PET-MAD, on structures that it relaxed and DFT didn't gives the (100) surface of Rh5IrSe8 (P2/m) (remark: on the Rh2IrSe4 side of (100)) an Ea(H2(g) dissociative adsorption, MLIP//MLIP) of 0.00 eV.